Calculated properties

compound	space group	system	theory	remark	result	experiment
Ba2RuTaO6	Fm-3m	+3% uniaxial strain along [001]	PET-OMat-S (machine-learned potential)	-	E_strained − E_unstrained 7.182 meV atom⁻¹; uniaxial stress (+ tensile, − compressive) 5.495 GPa	-
HfNiSi2	Pmn21	+1% biaxial strain in the (001) plane	LDA (VWN)	-	average DOS within approximately ±0.2 eV of the Fermi level 0.295 states/eV per atom	-
Au4In7Bi	#38	(100) biaxial strain, ε = +2.4%	PBE	-	cell parameter a 4.624 angstrom; cell parameter along the b axis 9.811 angstrom; unit-cell parameter c 13.74 angstrom; theoretical density 9.596 g cm⁻³; average nearest-neighbor distance 2.896 angstrom; minimum first-shell coordination distance d_min of In 2.864 angstrom	-
Ru4Pb3Si	#146	-	PBEsol	doubtful: it includes the strain energy of another functional's geometry	heat of formation 0.31 eV per atom	-
PdNi2	#15	-	EAM (force field)	-	volume per atom 12.4 Å³/atom	-
AgO	#131	-	PBE	without LO-TO splitting	top zone-centre optical mode 438 1/cm	-
Zr2Ti2CN3	#166	(0001) biaxial strain, ε = +0.75%	TPSS	-	average DOS within approximately ±0.2 eV of the Fermi level 0.344 states/eV per atom	-
MgZn2S2Se	#156	(0001) biaxial strain, ε = +3%	LAK	-	volume per atom 23.2 Å³/atom	-
CdMg2O3	#156	-	WC	-	theoretical VBM–CBM gap 0.31 eV	-
NbMoTe4	-	two-dimensional crystal	PBE	-	average nearest-neighbor distance 2.782 angstrom; thickness excluding van der Waals radii 4.266 angstrom; cell parameter a 3.357 angstrom; cell parameter along the b axis 6.575 angstrom; mean distance between the niobium site and the 8 closest atoms 2.869 angstrom	-
ordered Ni3Ge0.5Si0.5	#123	[001] axis strained uniaxially by +1%	PET-OMat-S (machine-learned potential)	-	volume per atom 11.1 Å³/atom	-
WMoSeTe3	P3m1	-1.6% biaxial strain in the (0001) plane	PBEsol	-	theoretical VBM–CBM gap 0.63 eV	-
ordered Si0.5Ge0.5	#51	+1% (001) biaxial strain, out-of-plane dimension fixed	Tersoff (force field)	-	E_strained − E_unstrained 2.605 meV atom⁻¹; average of the two in-plane principal stresses (tension taken as positive) 1.921 GPa	-
CsCl-type TiRh	-	-	revTPSS	-	heat of formation -0.71 eV per atom	TiRh (phase not stated): formation enthalpy = -0.741 eV/atom (calorimetry at 1400 K, high-temperature mixing calorimetry)
PtAuSn2	#164	-	PET-OMat-S (machine-learned potential)	-	minimum optical phonon frequency ω_min at the Γ point (imaginary modes negative) 54.38 1/cm	-
NbMoSe4	-	two-dimensional crystal	PBEsol	-	average DOS within approximately ±0.2 eV of the Fermi level 0.624 states/eV per atom	-